First-principles data

compound; symmetry; system; theory; remark; result
hydroxylated monoclinic HfO2(001), with 7.6 bridging OH per nm²; -; "reaction O-H* + (O)2GaMe* → (O)3Ga* + CH4 (later ligand exchange; following O-H* + GaMe3 → O-GaMe2* + CH4 and then O-H* + O-GaMe2* → (O)2GaMe* + CH4; the grafted Ga is bonded to three O of the surface), 1.06 nm² cell"; r²SCAN+rVV10; not checked against measurements; reaction energy to separated products at the most favourable site found 1.37 eV
gas-phase dissociation Ni(NMe2)2⁺ → Ni(NMe2) + NMe2⁺ (rearranged); -; -; ωB97M-V//ωB97X-D3(BJ); "not checked against measurements; a ground state's spin is unsure; spin-contaminated"; ΔE_diss(0 K) 1.80 eV
CH2-bridged OSG (SiCOH) with CH2 at 25% of the bridging sites (modeled as Si32C16O48H32); -; reaction Si-C + H2S → Si-SH + H-C of one molecule with one Si-C bond, once the molecule has reacted with one 1.86 Å bond taken as typical, where the attacked silicon was bonded to 2 O and 2 C and the departing carbon to 2 H and 2 Si, making angles of 107°, 110° and 115° with the bond; r²SCAN+rVV10; the glass is a bond-switching model; "Si(attacked)–C(leaving) distance 3.57 angstrom; Si(attacked)–S(molecule) distance 2.17 angstrom; separation between the incoming molecule's S and the transferred H 3.11 angstrom; separation between the departing carbon and the hydrogen being transferred 1.09 angstrom"
tantalum disilicide; P6222; dissolved Fe, element-rich limits at μi = μi(pure element) or where a vacancy formation energy reaches zero, other compounds neglected; optB86b-vdW on r²SCAN geometries; not checked against measurements; "activation energy for interstitial diffusion at equilibrium under Ta-rich conditions, referenced to the most stable site 3.55 eV; activation energy for interstitial diffusion at equilibrium under Si-rich conditions, referenced to the most stable site 3.71 eV"
gaseous TeH(SiH3); -; name: hydrido(silyl)tellurium; G0W0@ωB97X-D3(BJ)//ωB97X-D3(BJ); -; ionization energy of occupied level 1, counted from the highest, degenerate levels grouped 8.6 eV
gas-phase reaction Ta(CH3)3Cl2 + CH3SH → Ta(CH3S)(CH3)2Cl2 + CH4; -; -; PW6B95-D3(BJ)//ωB97X-D3(BJ); the same calculation in ωB97M-V missed its lab check on activation energies; activation enthalpy at 298 K relative to the separated reactants on the singlet surface 50.8 kJ/mol
gas-phase reaction MoO2(CH3O)Br + CH3OH → MoO2(CH3O)2 + HBr; -; -; transition-state theory with Eckart tunneling on PW6B95-D3(BJ)//ωB97X-D3(BJ); the same calculation in ωB97M-V missed its lab check on rates; "log₁₀[k∞(100 °C)/(cm³ molec⁻¹ s⁻¹)] -19.4; log₁₀[k∞(200 °C)/(cm³ molec⁻¹ s⁻¹)] -18.4; log₁₀[k∞(300 °C)/(cm³ molec⁻¹ s⁻¹)] -17.8; log₁₀[k∞(400 °C)/(cm³ molec⁻¹ s⁻¹)] -17.3"
P21/c Hf0.5Zr0.5O2 with 3.12% of the cations replaced by Ca and 6.25% by Ta; -; fully relaxed, single Zr15Hf14Ta2CaO64 SQS; r²SCAN+rVV10; -; "Bader charge of Ta (average) 3.04 e; Bader charge of Hf (average) 2.72 e; Bader charge of Zr (average) 2.68 e; Bader charge of Ca (average) 1.57 e; Bader charge of O (average) -1.34 e"
amorphous indium zinc oxide with an atomic In:Zn ratio of 1:2; -; "O atom (neighbours Zn at 1.94 Å (which has 4 O), Zn at 1.97 Å (4 O), Zn at 2.00 Å (4 O), In at 2.19 Å (4 O); 3.15 Å from the defect) at an O vacancy (charge 0; the missing O was bonded to 1 In and 3 Zn; nearest metals Zn at 1.6 Å, In at 1.6 Å, Zn at 2.2 Å, Zn at 2.8 Å and In at 3.3 Å)"; LAK ΔSCF on r²SCAN geometries; "not checked against measurements; a learned potential made the glass; it may ionize in a larger cell"; ΔEB(O 1s) with respect to the pristine-film O average -0.27 eV
a-In–Ga–Zn–O with cation ratio In:Ga:Zn = 2:1:2; -; O atom (neighbours Ga at 1.89 Å (which has 4 O), In at 2.20 Å (5 O), In at 2.23 Å (6 O), In at 2.35 Å (5 O)), non-defective cell, melt-quench realization 5, spectrum broadened by 1 eV, photon energies calibrated using the experimental ZnO peak; LAK with a full core hole on r²SCAN geometries; "not checked against measurements; a learned potential made the glass"; "peak absorption cross section at the oxygen K edge (1st peak out of 3) 1.03 Mb; O K-edge XANES peak height (absolute cross section, 2nd of 3 peaks) 0.56 Mb; absolute height of the 3rd of 3 oxygen K-edge absorption peaks 0.51 Mb"
Ni2Al3; P-3m1; Li migration by the vacancy mechanism, on Al's site, paired with a vacancy of Al; optB86b-vdW on r²SCAN geometries; "not checked against measurements; an upper bound; activation energies built on it missed their lab check"; "migration barrier within the (001) plane 0.75 eV; Em (3D), upper bound 1.06 eV; peak energy of the highest impurity–vacancy exchange step, measured from the most strongly bound impurity–vacancy pair 0.22 eV"
La2O3 glass; -; reaction La-O + H2 → La-H + H-O of one molecule with one La-O bond, pristine state, typical 2.31 Å bond, attacked La [5 O], leaving O [4 La, 98°, 103° and 124° to the bond]; r²SCAN+rVV10; a learned potential made the glass; "Bader effective charge of the La being attacked 2.01 e; atoms-in-molecules (AIM) net charge of the leaving oxygen -1.38 e"